dissociative splitting of P2(ads) to 2 P(ads) over Al-terminated Al3Ta (110) was studied in harmonic transition-state theory on RPBE//rev-vdW-DF2 (remark: the barrier may be too low, as DFT didn't follow the whole path), where its decadic logarithm of the forward rate coefficient in s⁻¹ at 200 °C equals 0.3, its decadic logarithm of the forward rate coefficient in s⁻¹ at 300 °C equals 2.5, its decadic logarithm of the forward rate coefficient in s⁻¹ at 400 °C equals 4.1 and its log10 of the reverse rate constant in s⁻¹ at 300 °C, per site at unit coverages equals 4.3. the SiO(a) → O(a) + Si(a) dissociation step on the Al/Rh-terminated RhAl(110) facet was studied in harmonic transition-state theory on optB88-vdW//rev-vdW-DF2 (remark: the same calculation in rev-vdW-DF2 missed its lab check on barriers), where its decadic logarithm of the forward rate coefficient in s⁻¹ at 200 °C equals 6.0, its decadic logarithm of the forward rate coefficient in s⁻¹ at 300 °C equals 7.2, its decadic logarithm of the forward rate coefficient in s⁻¹ at 400 °C equals 8.1, its log10 of the reverse rate constant in s⁻¹ at 300 °C, per site at unit coverages equals 10.9 and its log10 of the reaction probability per incident gas molecule at 300 °C equals 0.0. the Langmuir–Hinshelwood step HI* + O* → OH* + I* on Si-terminated TaSi2(10-12) was studied in harmonic transition-state theory on optB88-vdW//rev-vdW-DF2 (remark: the same calculation in rev-vdW-DF2 missed its lab check on barriers; the surface itself rearranges), where its log10 of the forward rate coefficient in s⁻¹ per surface site at 200 °C, for unit coverages of the reactants equals 11.6, its log10 of the forward rate coefficient in s⁻¹ per surface site at 300 °C, for unit coverages of the reactants equals 11.7, its log10 of the forward rate coefficient in s⁻¹ per surface site at 400 °C, for unit coverages of the reactants equals 11.8 and its log10 of the reverse rate constant in s⁻¹ at 300 °C, per site at unit coverages equals 6.8. CHCC* + O* → CCC* + OH* on Mo(111) was studied in harmonic transition-state theory on optB88-vdW//rev-vdW-DF2 (remark: the same calculation in rev-vdW-DF2 missed its lab check on barriers), where its log10 of the forward rate coefficient in s⁻¹ per surface site at 200 °C, for unit coverages of the reactants equals -2.5, its log10 of the forward rate coefficient in s⁻¹ per surface site at 300 °C, for unit coverages of the reactants equals 0.2, its log10 of the forward rate coefficient in s⁻¹ per surface site at 400 °C, for unit coverages of the reactants equals 2.2 and its log10 of the reverse rate constant in s⁻¹ at 300 °C, per site at unit coverages equals 10.2. the elementary step CH3CH2CH2CH2* + * → CH3CH2CHCH2* + H* on Ir(211) was studied in harmonic transition-state theory on r2SCAN+rVV10//rev-vdW-DF2 (remark: the same calculation in rev-vdW-DF2 missed its lab check on barriers), where its decadic logarithm of the forward rate coefficient in s⁻¹ at 200 °C equals 12.8, its decadic logarithm of the forward rate coefficient in s⁻¹ at 300 °C equals 12.8, its decadic logarithm of the forward rate coefficient in s⁻¹ at 400 °C equals 12.8 and its log10 of the reverse rate constant in s⁻¹ at 300 °C, per site at unit coverages equals 4.2. Within harmonic transition-state theory on optB88-vdW//rev-vdW-DF2, the reaction AlH(Cp)* → AlH* + (Cp)* on Al-terminated γ-TiAl(110) (remark: the same calculation in rev-vdW-DF2 missed its lab check on barriers) is found to have a decadic logarithm of the forward rate coefficient in s⁻¹ at 200 °C of 7.7, a decadic logarithm of the forward rate coefficient in s⁻¹ at 300 °C of 8.6, a decadic logarithm of the forward rate coefficient in s⁻¹ at 400 °C of 9.2 and a log10 of the reverse rate constant in s⁻¹ at 300 °C, per site at unit coverages of 9.8. the surface step CoCl2* + SiCl3* → CoCl* + SiCl4* on the silicon-terminated (111) face of CoSi2 was studied in harmonic transition-state theory on r2SCAN+rVV10//rev-vdW-DF2 (remark: the same calculation in rev-vdW-DF2 missed its lab check on barriers; further bonds break past the saddle), where its log10 of the forward rate coefficient in s⁻¹ per surface site at 200 °C, for unit coverages of the reactants equals -1.6, its log10 of the forward rate coefficient in s⁻¹ per surface site at 300 °C, for unit coverages of the reactants equals 0.9, its log10 of the forward rate coefficient in s⁻¹ per surface site at 400 °C, for unit coverages of the reactants equals 2.7 and its log10 of the reverse rate constant in s⁻¹ at 300 °C, per site at unit coverages equals 9.1. the reaction Al(CH3CH(CH2)CH3)(EtCp)* → Al(EtCp)* + CH3CH(CH2)CH3* on Al/Ni-terminated NiAl(110) was studied in harmonic transition-state theory on rev-vdW-DF2 (remark: this method missed its lab check on barriers), where its decadic logarithm of the forward rate coefficient in s⁻¹ at 200 °C equals 8.4, its decadic logarithm of the forward rate coefficient in s⁻¹ at 300 °C equals 9.0, its decadic logarithm of the forward rate coefficient in s⁻¹ at 400 °C equals 9.5 and its log10 of the reverse rate constant in s⁻¹ at 300 °C, per site at unit coverages equals 8.6. the reaction Rh(acac)(cod)* + H* → Rh(cod)* + Hacac* on Rh(111) (Hacac: acetylacetone (enol), acac: acetylacetonate, cod: 1,5-cyclooctadiene) was studied in harmonic transition-state theory on r2SCAN+rVV10//rev-vdW-DF2 (remark: the same calculation in rev-vdW-DF2 missed its lab check on barriers; the path may rise further; a lower path, on which other bonds change too, may exist; only an estimate, as no saddle converged; the slab's lower magnetic state isn't used), where its log10 of the forward rate coefficient in s⁻¹ per surface site at 200 °C, for unit coverages of the reactants equals -4.0, its log10 of the forward rate coefficient in s⁻¹ per surface site at 300 °C, for unit coverages of the reactants equals -0.7, its log10 of the forward rate coefficient in s⁻¹ per surface site at 400 °C, for unit coverages of the reactants equals 1.7 and its log10 of the reverse rate constant in s⁻¹ at 300 °C, per site at unit coverages equals 2.0. Within harmonic transition-state theory on RPBE//rev-vdW-DF2, the elementary step SiSiSi* + * → Si2* + Si* on Ru(10-15) (remark: an adsorbate's atoms are at most weakly bonded to each other; the barrier may be too low, as DFT didn't follow the whole path) is found to have a decadic logarithm of the forward rate coefficient in s⁻¹ at 200 °C of 1.8, a decadic logarithm of the forward rate coefficient in s⁻¹ at 300 °C of 3.7, a decadic logarithm of the forward rate coefficient in s⁻¹ at 400 °C of 5.0 and a log10 of the reverse rate constant in s⁻¹ at 300 °C, per site at unit coverages of 2.2. Within harmonic transition-state theory on optB88-vdW//rev-vdW-DF2, F atom transfer from adsorbed Al(CH3)2ClF to the Al-terminated RuAl(100) surface, leaving Al(CH3)2Cl* (remark: the same calculation in rev-vdW-DF2 missed its lab check on barriers) is found to have a decadic logarithm of the forward rate coefficient in s⁻¹ at 200 °C of 5.0, a decadic logarithm of the forward rate coefficient in s⁻¹ at 300 °C of 6.1, a decadic logarithm of the forward rate coefficient in s⁻¹ at 400 °C of 6.8 and a log10 of the reverse rate constant in s⁻¹ at 300 °C, per site at unit coverages of 9.8. Within harmonic transition-state theory on rev-vdW-DF2, C2H5* + O* → C2H4* + OH* on W(110) (remark: this method missed its lab check on barriers) is found to have a log10 of the forward rate coefficient in s⁻¹ per surface site at 200 °C, for unit coverages of the reactants of 0.7, a log10 of the forward rate coefficient in s⁻¹ per surface site at 300 °C, for unit coverages of the reactants of 2.9, a log10 of the forward rate coefficient in s⁻¹ per surface site at 400 °C, for unit coverages of the reactants of 4.4 and a log10 of the reverse rate constant in s⁻¹ at 300 °C, per site at unit coverages of 8.3. Within harmonic transition-state theory on optB88-vdW//rev-vdW-DF2, the reaction CH3CH(CH3)NCH2* → CH3CH(CH3)NCH* + H* on Ni/Si-terminated NiSi(111) (remark: the same calculation in rev-vdW-DF2 missed its lab check on barriers) is found to have a decadic logarithm of the forward rate coefficient in s⁻¹ at 200 °C of 6.2, a decadic logarithm of the forward rate coefficient in s⁻¹ at 300 °C of 7.5, a decadic logarithm of the forward rate coefficient in s⁻¹ at 400 °C of 8.4, a log10 of the reverse rate constant in s⁻¹ at 300 °C, per site at unit coverages of 6.8 and a log10 of the reaction probability per incident gas molecule at 300 °C of 0.0. the dissociation of adsorbed AlFI2 into adsorbed AlFI and I on the Al/Co-terminated CoAl(110) surface was studied in harmonic transition-state theory on rev-vdW-DF2 (remark: this method missed its lab check on barriers; an adsorbate has partly split), where its decadic logarithm of the forward rate coefficient in s⁻¹ at 200 °C equals 10.7, its decadic logarithm of the forward rate coefficient in s⁻¹ at 300 °C equals 11.0 and its decadic logarithm of the forward rate coefficient in s⁻¹ at 400 °C equals 11.2. Within harmonic transition-state theory on RPBE//rev-vdW-DF2, the surface reaction CH3C(CH3)N(a) → CH3C(CH2)N(a) + H(a) on the N termination of ε-TaN(10-11) is found to have a decadic logarithm of the forward rate coefficient in s⁻¹ at 200 °C of 5.0, a decadic logarithm of the forward rate coefficient in s⁻¹ at 300 °C of 6.3, a decadic logarithm of the forward rate coefficient in s⁻¹ at 400 °C of 7.3 and a log10 of the reverse rate constant in s⁻¹ at 300 °C, per site at unit coverages of 0.5. SiH2Cl2* dissociation to SiHCl2* and H* on the Co/Si-terminated CoSi(100) surface at a preadsorbed Co coverage of 20.5 nm⁻² (slab area 1.17 × 10⁻¹⁴ cm² per cell) was studied in harmonic transition-state theory on RPBE//rev-vdW-DF2 (remark: it may split as it lands; the saddle is mainly another motion than the bond's breaking; further bonds break past the saddle; the reactant is unbound in this method, so this means little), where its decadic logarithm of the forward rate coefficient in s⁻¹ at 200 °C equals 12.0, its decadic logarithm of the forward rate coefficient in s⁻¹ at 300 °C equals 12.0 and its decadic logarithm of the forward rate coefficient in s⁻¹ at 400 °C equals 12.1. the decomposition of adsorbed SiCl3N(C(CH3)(NCH(CH3)2))(CH(CH3)2) to adsorbed N,N'-diisopropylacetamidinate and adsorbed SiCl3 on the silicon-terminated (111) surface of NiSi2 (iPr-amd: N,N'-diisopropylacetamidinate) was studied in harmonic transition-state theory on r2SCAN+rVV10//rev-vdW-DF2 (remark: the same calculation in rev-vdW-DF2 missed its lab check on barriers; a lower, chelated state may have been missed; the saddle is mainly another motion than the bond's breaking), where its decadic logarithm of the forward rate coefficient in s⁻¹ at 200 °C equals 2.8, its decadic logarithm of the forward rate coefficient in s⁻¹ at 300 °C equals 4.2 and its decadic logarithm of the forward rate coefficient in s⁻¹ at 400 °C equals 5.2. Within harmonic transition-state theory on r2SCAN+rVV10//rev-vdW-DF2, the splitting of surface-bound HCl into adsorbed chlorine and hydrogen atoms on Al-terminated CuAl2(001) in the θ phase (remark: the same calculation in rev-vdW-DF2 missed its lab check on barriers) is found to have a decadic logarithm of the forward rate coefficient in s⁻¹ at 200 °C of 12.2, a decadic logarithm of the forward rate coefficient in s⁻¹ at 300 °C of 12.2, a decadic logarithm of the forward rate coefficient in s⁻¹ at 400 °C of 12.1, a log10 of the reverse rate constant in s⁻¹ at 300 °C, per site at unit coverages of -0.3 and a log10 of the reaction probability per incident gas molecule at 300 °C of -0.4. the elementary step CH3N* + * → CH3* + N* on Cu(111) was studied in harmonic transition-state theory on r2SCAN+rVV10//rev-vdW-DF2 (remark: the same calculation in rev-vdW-DF2 missed its lab check on barriers), where its decadic logarithm of the forward rate coefficient in s⁻¹ at 200 °C equals -8.9, its decadic logarithm of the forward rate coefficient in s⁻¹ at 300 °C equals -5.0, its decadic logarithm of the forward rate coefficient in s⁻¹ at 400 °C equals -2.3 and its log10 of the reverse rate constant in s⁻¹ at 300 °C, per site at unit coverages equals 4.6. Within harmonic transition-state theory on rev-vdW-DF2, direct dissociation of CF* to adsorbed C and adsorbed F over Co(0001) (remark: this method missed its lab check on barriers) is found to have a decadic logarithm of the forward rate coefficient in s⁻¹ at 200 °C of 0.2, a decadic logarithm of the forward rate coefficient in s⁻¹ at 300 °C of 2.5, a decadic logarithm of the forward rate coefficient in s⁻¹ at 400 °C of 4.1 and a log10 of the reverse rate constant in s⁻¹ at 300 °C, per site at unit coverages of 0.7. CH3CNCH3* ⟶ CH3NCCH2* + H* at the Si-terminated (011) facet of RhSi (MnP structure type, lattice constants b < a < c) was studied in harmonic transition-state theory on optB88-vdW//rev-vdW-DF2 (remark: the same calculation in rev-vdW-DF2 missed its lab check on barriers), where its decadic logarithm of the forward rate coefficient in s⁻¹ at 200 °C equals 0.7, its decadic logarithm of the forward rate coefficient in s⁻¹ at 300 °C equals 2.8, its decadic logarithm of the forward rate coefficient in s⁻¹ at 400 °C equals 4.2 and its log10 of the reverse rate constant in s⁻¹ at 300 °C, per site at unit coverages equals 6.3. the reaction Al(CH3CH(CH2)CH3)3Br* → Al(CH3CH(CH2)CH3)3* + Br* on Al-terminated Al3Ti(110) was studied in harmonic transition-state theory on rev-vdW-DF2 (remark: this method missed its lab check on barriers), where its decadic logarithm of the forward rate coefficient in s⁻¹ at 200 °C equals 8.0, its decadic logarithm of the forward rate coefficient in s⁻¹ at 300 °C equals 8.9, its decadic logarithm of the forward rate coefficient in s⁻¹ at 400 °C equals 9.6 and its log10 of the reverse rate constant in s⁻¹ at 300 °C, per site at unit coverages equals 9.3. Within harmonic transition-state theory on RPBE//rev-vdW-DF2, the reaction Ti(N(CH3)2)2N* + H* → Ti(N(CH3)2)N* + HN(CH3)2* on N/Ti-terminated TiN(100) (remark: the saddle is only one stage's, and another may be higher; DFT didn't follow the whole path) is found to have a log10 of the forward rate coefficient in s⁻¹ per surface site at 200 °C, for unit coverages of the reactants of -0.2, a log10 of the forward rate coefficient in s⁻¹ per surface site at 300 °C, for unit coverages of the reactants of 2.2, a log10 of the forward rate coefficient in s⁻¹ per surface site at 400 °C, for unit coverages of the reactants of 3.9 and a log10 of the reverse rate constant in s⁻¹ at 300 °C, per site at unit coverages of 10.1. dissociation of adsorbed CH3N into CH3* and N* on Si-terminated C54 TiSi2(111) was studied in harmonic transition-state theory on r2SCAN+rVV10//rev-vdW-DF2 (remark: the same calculation in rev-vdW-DF2 missed its lab check on barriers), where its decadic logarithm of the forward rate coefficient in s⁻¹ at 200 °C equals -2.8, its decadic logarithm of the forward rate coefficient in s⁻¹ at 300 °C equals 0.1 and its decadic logarithm of the forward rate coefficient in s⁻¹ at 400 °C equals 2.2. Al–amidinate cleavage on Al/Sc-terminated Al3Sc(111) (Al(N(CH3)2)2(Me-amd)* → Al(N(CH3)2)2* + Me-amd*) (Me-amd: N,N'-dimethylacetamidinate) was studied in harmonic transition-state theory on r2SCAN+rVV10//rev-vdW-DF2 (remark: the same calculation in rev-vdW-DF2 missed its lab check on barriers), where its decadic logarithm of the forward rate coefficient in s⁻¹ at 200 °C equals 7.8, its decadic logarithm of the forward rate coefficient in s⁻¹ at 300 °C equals 8.6, its decadic logarithm of the forward rate coefficient in s⁻¹ at 400 °C equals 9.1, its log10 of the reverse rate constant in s⁻¹ at 300 °C, per site at unit coverages equals 5.3 and its log10 of the reaction probability per incident gas molecule at 300 °C equals 0.0. Within harmonic transition-state theory on RPBE//rev-vdW-DF2, the reaction Mo((CH3)3CN)* → Mo* + (CH3)3CN* on Si-terminated Mo3Si(110) is found to have a decadic logarithm of the forward rate coefficient in s⁻¹ at 200 °C of 0.5, a decadic logarithm of the forward rate coefficient in s⁻¹ at 300 °C of 2.7, a decadic logarithm of the forward rate coefficient in s⁻¹ at 400 °C of 4.2 and a log10 of the reverse rate constant in s⁻¹ at 300 °C, per site at unit coverages of 6.3.